S transport along the Σ11 (113)/[11̄0] symmetric tilt grain boundary in face-centred cubic Ir | RPBE (remark: the same calculation in r2SCAN missed its lab check) | segregation energy from its most stable site in bulk Ir (negative if bound) -0.80 eV
lateral Sn diffusion within the coincidence-lattice interface of Ir(111) on Ti-terminated TiN(111), 16:13 heterointerface supercell, azimuthal angle 13.9°, misfit strain of 0.8% and 0.8% accommodated in TiN | PBEsol (remark: the same calculation in r2SCAN missed its lab check; an idealized interface; metastable, as the host can rebuild around the defect) | segregation energy from its most stable site in bulk Ir (negative if bound) -0.38 eV
C transport along the coincidence interface of Ir(111) with TaN(0001) of WC type, Ta-terminated, 16:13 heterointerface supercell, azimuthal angle 13.9°, misfit strain of 2.7% and 2.7% accommodated in TaN | PBEsol (remark: the same calculation in r2SCAN missed its lab check; an idealized interface) | segregation energy from its most stable site in bulk Ir (negative if bound) -2.10 eV